Computed values

Sn2GeSeTe2 [#156] | r2SCAN meta-GGA | a-axis lattice constant: 4.297 Å | lattice parameter c: 11.17 Å
Au2Cu (0001) surface [#164], slab thickness = 19.8 Å | DFT (PBEsol) | average nearest-neighbor distance: 2.653 Å | separation of the film's two opposite outermost atomic planes: 17.50 Å | minimum nearest-neighbour distance: 2.650 Å